First-principles data

monoclinic HfO2 [P21/c], interstitial O, net spin 0 μB at charge 0 and 1 μB at charge -1
functional: DFT-HSE06
remark: one charge is never the lowest (negative U)
mass-weighted atomic displacement between the relaxed 0 and -1 charge states: 6.52 amu^½ Å
largest atomic displacement between the 0 and -1 charge states: 0.99 Å

beta-Si3N4 [P63/m], Sb on N's site, on the N site with 3 Si neighbours at a mean 1.74 Å, net spin 0 μB at charge -2 and 1 μB at charge -3
functional: HISS
remark: it has rearranged away from the named sites; one charge is never the lowest (negative U)
mass-weighted atomic displacement between the relaxed -2 and -3 charge states: 5.06 amu^½ Å
largest atomic displacement between the -2 and -3 charge states: 0.38 Å